Calculated properties

Ni2TiIn (space group Fm-3m), r2SCAN structure by PBEsol + Boltzmann transport with a constant relaxation time (remark: the same calculation in r2SCAN missed its lab check on Hall coefficients for a constant mean free path; the lattice has imaginary phonons at 295 K in one or more functionals; the mean Hall coefficient's sign depends on the scattering that is assumed) => ordinary Hall coefficient for ωcτ ≪ 1 at 295 K (RH < 0 for electrons) 0.356 ×10⁻¹⁰ m³/C
Mo2SbS2 (space group P21/m), r2SCAN structure, axes b < a < c by r2SCAN + Boltzmann transport with a constant mean free path (remark: this method missed its lab check; so anisotropic that a polycrystal's value can lie far from the mean) => direction-averaged ordinary low-field Hall coefficient RH at 295 K (negative for electrons) 4.21 ×10⁻¹⁰ m³/C
Li3In2 (space group R-3m, rhombohedral), at the r2SCAN equilibrium geometry by r2SCAN + Boltzmann transport with a constant relaxation time (remark: this method missed its lab check on Hall coefficients for a constant mean free path) => low-field Hall coefficient R0 for H ∥ a at T = 295 K 1.84 ×10⁻¹⁰ m³/C, ordinary Hall coefficient R0 in the low-field limit (T = 295 K, H ∥ c, negative for electrons) 5.08 ×10⁻¹⁰ m³/C, direction-averaged ordinary low-field Hall coefficient RH at 295 K (negative for electrons) 2.92 ×10⁻¹⁰ m³/C
ZrIn3 (space group I4/mmm, tetragonal), at the r2SCAN equilibrium geometry by LAK + Boltzmann transport with a constant relaxation time (remark: the same calculation in r2SCAN missed its lab check on Hall coefficients for a constant mean free path; so anisotropic that a polycrystal's value can lie far from the mean) => low-field Hall coefficient R0 for H ∥ a at T = 295 K -5.30 ×10⁻¹⁰ m³/C, ordinary Hall coefficient R0 in the low-field limit (T = 295 K, H ∥ c, negative for electrons) -2.55 ×10⁻¹⁰ m³/C, direction-averaged ordinary low-field Hall coefficient RH at 295 K (negative for electrons) -4.38 ×10⁻¹⁰ m³/C